Calculated properties

Crystal; Case; Method; Remark; log10 of the forward rate constant (s⁻¹) from the ZPE-corrected barrier at 125 °C; log10 of the forward rate constant (s⁻¹) from the ZPE-corrected barrier at 400 °C; log10 of the backward rate constant in s⁻¹, including ZPE correction, at 125 °C; log10 of the backward rate constant in s⁻¹, including ZPE correction, at 400 °C
near-interface O dangling bond backed by a single Si, SiO₂ on Si₀.₇₅Ge₀.₂₅(110) strained to Si; 5.7 Å into the amorphous SiO2 from interface 1, total charge 0, reaction: O-H + H′2 → O-H′ + HH′; HSE06 + transition-state theory with a kT/h prefactor; "one path at one site in one model; this method missed its lab check"; -21.9; -7.5; -21.9; -7.5